Compound; Case; Theory; Remark; Surface stress f along the 5.43 Å cell axis (f > 0 for tension) [N/m]; Transverse surface stress (90° to the 5.43 Å cell axis, tensile > 0) [N/m]; Magnitude of the surface stress fxy (x along the 5.43 Å cell edge) [N/m]
self-standing CeO2(100) film of 7 cationic layers derived from the bulk Fm-3m fluorite structure; clean surface; r²SCAN+rVV10; not checked against measurements; 1.48; 1.48; 0.00